Simulation summary

rev-vdW-DF2 gives Zr2MoTe6 (C2/m) an average DOS within approximately ±0.2 eV of the Fermi level of 0.771 states/eV per atom.
GGA-PBEsol predicts that Eu2MgZnAl6 (C222) (-1.5% biaxial strain in the (100) plane) has an average DOS within approximately ±0.2 eV of the Fermi level of 0.910 states/eV per atom, a spin polarisation in the vicinity of the Fermi level of 70.53 %, a maximum site-projected spin moment of 6.773 Bohr magnetons, a ΔE vs. the undeformed cell of 4.206 meV/atom and a mean in-plane stress (negative in compression) of -2.166 GPa.
rVV10 predicts that CmPt2 (Fd-3m) has an average DOS within approximately ±0.2 eV of the Fermi level of 0.482 states/eV per atom, a spin polarisation in the vicinity of the Fermi level of -0.92 % and a maximum site-projected spin moment of 6.712 Bohr magnetons.
MVS predicts that Cr2N (P42/mnm) has an average DOS within approximately ±0.2 eV of the Fermi level of 1.201 states/eV per atom.
r²SCAN gives Ti2PBi (P63/mmc) (keeping the Ti2PSb lattice) an average DOS within approximately ±0.2 eV of the Fermi level of 0.353 states/eV per atom.
GGA-PBEsol gives Zr4NbCN4 (R3m) (+1.2% biaxial strain in the (0001) plane) (remark: doubtful: the k-mesh, or the interpolation on it, may be too coarse) an average DOS within approximately ±0.2 eV of the Fermi level of 0.322 states/eV per atom.
HSE06 predicts that CoRh (Pnma) has an average DOS within approximately ±0.2 eV of the Fermi level of 0.510 states/eV per atom, a spin polarisation in the vicinity of the Fermi level of -59.21 % and a maximum site-projected spin moment of 2.323 Bohr magnetons.
PBEsol+SOC gives Nb2Ru (P-3m1) an average DOS within approximately ±0.2 eV of the Fermi level of 0.489 states/eV per atom.
rMS-RPBEl gives CuGa2Te4 (I-42m) (started as I-42m) an average DOS within approximately ±0.2 eV of the Fermi level of 0.500 states/eV per atom and a total energy with respect to the Fmm2 structure of -0.98 meV/atom.
N12 gives In4AlP2Sb3 (C2) an average DOS within approximately ±0.2 eV of the Fermi level of 0.418 states/eV per atom.
r²SCAN predicts that ZrIrNiSn (R3m) has an average DOS within approximately ±0.2 eV of the Fermi level of 0.732 states/eV per atom and an average band velocity magnitude at EF of 3.218 10⁵ m/s.
LDA predicts that ScCdGa (P-6m2) has an average DOS within approximately ±0.2 eV of the Fermi level of 0.658 states/eV per atom and an average band velocity magnitude at EF of 4.592 10⁵ m/s.